When Cd2SSe in P3m1 is calculated with GGA-PBE, the softest optical mode frequency at q = 0 (negative if unstable) is 35.69 cm^-1.